{"compound": "ZnSb4O9", "space_group": "P2/c", "method": "Boltzmann equation in the hybrid HSE06", "share of the lattice thermal conductivity that is tunnelling between modes at 300 K by the Boltzmann equation in HSE06 [%]": 13.02, "ratio of the lattice thermal conductivity in HSE06 at 300 K in the best direction to that in the worst": 1.65, "lattice thermal conductivity in HSE06 at 300 K in the worst direction [W/(m K)]": 2.69, "mean width of the phonons, as a share of their frequency, in HSE06 at 300 K [%]": 2.6, "mean lattice thermal conductivity at 300 K by the Boltzmann equation in HSE06 [W/(m K)]": 3.44}
{"compound": "CsNdHgTe3", "space_group": "Cmcm", "system": "(010) facet", "method": "r2SCAN+rVV10", "remark": "4f levels left out", "ionization energy [eV]": 3.14}
{"compound": "Mg2PN3", "space_group": "Cmc21", "method": "HSE06 hybrid DFT", "calculated least direct gap [eV]": 5.80, "density [g/cm³]": 3.13, "energy above competing phases [meV/atom]": -243}
{"compound": "LaMg6In6", "space_group": "Immm", "system": "(013) facet", "method": "r2SCAN meta-GGA", "surface energy [J/m²]": 0.69}
{"compound": "Cu3SbSe4", "space_group": "I-42m", "method": "r2SCAN meta-GGA", "bulk modulus [GPa]": 65}
{"compound": "Cu2NiO4", "space_group": "C2/c", "method": "r2SCAN+U", "bulk modulus [GPa]": 147}
{"compound": "BaMn3Ti18O38", "space_group": "R-3", "method": "r2SCAN+U with the gap of HSE06, with independent particles", "film's extinction coefficient k at 365 nm": 0.17, "film's refractive index n at 365 nm": 2.62}
{"compound": "MgIn2Te4", "space_group": "I-4", "method": "r2SCAN+rVV10", "volume [Å³ per atom]": 35.2}